Calculated properties

Hf3TaRu4 (P4/mmm, #123), scandium substitutional on hafnium (site 2 of 2), 1/12 substitution | r²SCAN+rVV10 | average DOS within approximately ±0.4 eV of the Fermi level: 0.496 states/eV per atom
RhNiP (P31m, #157) | DFT-HSE06 | average DOS within approximately ±0.4 eV of the Fermi level: 0.284 states/eV per atom
Zr4N3 (P-1, #2), oxygen substitutional on nitrogen (site 1 of 2), 1/12 substitution | vdW-DF3-opt1 | average DOS within approximately ±0.4 eV of the Fermi level: 0.406 states/eV per atom
Pt4Mg5Ga (C2/m, #12) | DFT-r2SCAN | average DOS within approximately ±0.4 eV of the Fermi level: 0.395 states/eV per atom | Pt2Mg3–Pt2Ga3 mixing energy (P-3m1 endmembers as reference): -15.21 meV/atom
HfCo2Al5 (I4/mmm, #139) | DFT-PBEsol | average DOS within approximately ±0.4 eV of the Fermi level: 0.450 states/eV per atom
Mn5Si3-type pentaniobium trisilicide, rhodium substitutional on silicon, 1/12 substitution | r²SCAN+SOC | average DOS within approximately ±0.4 eV of the Fermi level: 0.643 states/eV per atom
La2Cu4AlSn3 (P-4m2, #115) | r²SCAN+SOC | average DOS within approximately ±0.4 eV of the Fermi level: 0.373 states/eV per atom
RhIn5 (Pmma, #51), tin substitutional on indium (site 1 of 4), 1/20 substitution | r²SCAN+SOC | average DOS within approximately ±0.4 eV of the Fermi level: 0.325 states/eV per atom